Compound	System	Theory	Remark	Quadrupole coupling C_Q of ¹⁷O [MHz]	Field-gradient asymmetry η
am-InGaZnO4	O atom (bonded to 1 In and 3 Zn; 2.70 Å from the defect) at an O vacancy holding two H (charge +2; as one H on metal and a hydroxyl; the missing O was bonded to 2 In, 1 Ga and 1 Zn; nearest metals Ga at 2.0 Å, In at 2.2 Å, Zn at 2.5 Å, In at 2.5 Å and Zn at 3.2 Å)	r²SCAN	such values missed their lab check; a learned potential made the glass	-2.37	0.60